Simulation summary

amorphous InGaZnO4 (a-InGaZnO4), Zn atom (bonded to 4 O; 3.27 Å from the defect) at an O vacancy holding two H (charge 0; as two H on metals; the missing O was bonded to 2 Ga and 1 Zn; nearest metals Ga at 1.9 Å, Zn at 2.1 Å, Ga at 2.5 Å, Ga at 3.1 Å and Zn at 3.4 Å); DFT-r2SCAN (remark: not checked against measurements; a learned potential made the glass; with the core hole its sign may differ); initial-state Zn 1s core-level shift (CLS) from the mean Zn binding energy in the defect-free film -0.34 eV; initial-state Zn 1s core-level binding energy shift relative to the same atom in the defect-free structure -0.08 eV
polar orthorhombic HfO2 (space group 29) with a cation-site Zr fraction of 75%, fully relaxed, one Zr24Hf8O64 SQS, lowest unconstrained polarization switching pathway found for 32 f.u.; HSE06 on r2SCAN+rVV10 geometries (remark: not checked against measurements; its saddle is one of uniform reversal); energy barrier for polarization reversal 49.5 meV per formula unit
the reaction CH3NH* → CH3N* + H* on Ru(10-11); rev-vdW-DF2; transition-state N–H bond length for the bond being broken 1.43 Å; absolute value of the transition-state imaginary frequency, frozen slab 1173 cm-1; Bader charge on the adsorbate in the transition state (net) -0.47 e; ZPE correction to the forward barrier -0.22 eV
a-HfO2 with a surface OH coverage of 6.7 per nm², reaction Hf(NMe2)4 → HfC8H24N4(H)* (in which the surface's O-H bond parts, with what it took from the surface in brackets; Hf(NMe2)4 = tetrakis(dimethylamido)hafnium) at a full inhibitor layer of butylphosphonic acid (bound by BuPO3H2 + OH* → PC4H10O3* + H2O; 3.3 per nm²), surface cell area 1.19 nm²; rev-vdW-DF2//r2SCAN+rVV10 (remark: not checked against measurements; an unconfirmed saddle; one patch of a glass that a learned potential made); ΔE‡ relative to the separated reactants 0.68 eV; activation energy from the adsorbed state 1.38 eV; increase in TS energy caused by the inhibitor, relative to the uninhibited surface, each at its best site 2.56 eV
MeCHO adsorbed on Mo(110), with half a layer of O in threefold hollows (2×1), undissociated, 0.89 molecules/nm²; vdW-DF2 (remark: not checked against measurements); energy of adsorption, negative when adsorption is favorable -0.71 eV
hydrogen-terminated Si(001)-2×1 surface, in-plane strain +1.5% (positive = tensile), reaction SiH2(g) + H* → SiH3* (insertion in a surface bond) at a surface Si atom, 2.44 nm² supercell; r2SCAN+rVV10 (remark: not checked against measurements; a structure isn't fully relaxed); reaction energy ΔE, separated reactants → product -2.98 eV
face-centered cubic Li, r2SCAN lattice parameters and atomic positions; r2SCAN + Boltzmann transport with a constant mean free path (remark: this method missed its lab check); 295 K Hall concentration (unsigned, from the mean Hall coefficient) 5.09 ×10²² cm⁻³; Hall-effect mobility at 295 K per nm of carrier mean free path 1.27 cm² V⁻¹ s⁻¹
vacant Si site near the boundary between Si3N4 and a Si(001) substrate, 3.8 Å deep on the Si side of interface 2, 4 Si bonds at the site; HISS (remark: one site in one model; one charge is only metastable; includes a wider rearrangement of the stack; the same calculation in HSE06 missed its lab check); (-1/-2) charge transition level above the Si VBM 1.62 eV
4H-SiC in P63mc, C on Si's site next to F on C's site, in its lowest form at each charge; DFT-HSE06 (remark: not checked against measurements); double donor level (2+/1+) above E_v 1.71 eV; ∂(ε(+2/+1) − E_VBM)/∂P 6 meV/GPa; pressure coefficient of the (+2/+1) transition level relative to the conduction band, as depth below the CBM -4 meV/GPa
(101)-oriented α-cristobalite SiO2 with 4.9 single surface silanol groups per square nanometer, etch step (*O)2SiF2 + H2O(g) + H2O(g) → (*O)SiF2(OH) + *OH + H2O(g) (H2O breaking the Si-O back bond, with a second H2O as the proton's relay; once the site has reacted with 1 HF), cell area 1.63 nm²; r2SCAN+rVV10; E_HOMO − E_vac of the slab before reaction -8.20 eV; energy of the lowest unoccupied state of the initial slab, referenced to vacuum -1.59 eV; highest occupied orbital energy ε_HOMO of the slab relative to E_vac (post-step, any volatile product removed) -8.04 eV; lowest unoccupied eigenvalue of the reacted slab, referenced to the vacuum level, with no gas-phase products present -1.46 eV
bare W(110), reaction HfCl4 → HfCl3* + Cl* at a full inhibitor layer of iodoethane (bound by EtI → C2H4* + I* + ½ H2; 2.7 per nm²), less one molecule per cell,, 1.48 nm² cell, gas at 10 Pa; transition-state theory on rev-vdW-DF2//r2SCAN+rVV10 (remark: not checked against measurements; a lower path may exist; from a constrained structure, not a true saddle; the inhibitors move aside, over an unknown barrier; the reference layer relaxed to a lower form; the top may be a constrained point on the way into the layer; with estimated vibrations); log10 of the site-normalised net rate (s⁻¹) at 150 °C, parallel reactions not considered -1.1; log10 of the site-normalised net rate (s⁻¹) at 250 °C, parallel reactions not considered 1.6; log10 of the site-normalised net rate (s⁻¹) at 350 °C, parallel reactions not considered 1.0
GaF3(01-12) at its fivefold site, reaction GaI2* + F* + SiI4(g) → GaI3* + SiFI3(g) at a top Ga atom (originally bonded to 5 F), 2.01 nm² cell; ωB97M-V//r2SCAN+rVV10 (remark: not checked against measurements; a state may be metastable); ligand uptake energy (negative = exothermic) 0.18 eV
CH3N(C)CH3* → N(CH3)2* + C* on Al/Ni-terminated NiAl(110); r2SCAN+rVV10//rev-vdW-DF2 (remark: not checked against measurements); reaction energy for separately adsorbed reactants and products 0.25 eV
HN(CH3)2 surface species on tetragonal MoSi2(110) with Mo and Si in the outermost layer; r2SCAN+rVV10//rev-vdW-DF2 (remark: the same calculation in rev-vdW-DF2 missed its lab check on binding energies); Gibbs free energy change on adsorption (harmonic) at 200 °C and 10 Pa -0.11 eV; Gibbs free energy change on adsorption (harmonic) at 300 °C and 10 Pa 0.15 eV; Gibbs free energy change on adsorption (harmonic) at 400 °C and 10 Pa 0.40 eV
the gas-phase reaction AlHMe2 + H2O → AlMe2(OH) + H2; transition-state theory on r2SCAN-D4//PBE0-D3(BJ) (remark: not checked against measurements; the reactants first form a complex; the barrier from the reactants' complex may be much higher; at the collision or kT/h limit); log10 k_eff (s⁻¹) per molecule at 100 Pa co-reactant pressure and 200 °C 7.0
Br⁻ + SiFBr⁺ ion-pair channel of gas-phase SiFBr2 under electron impact; ωB97M-V//ωB97X-D3(BJ) (remark: not checked against measurements); 0 K thermochemical threshold energy 8.52 eV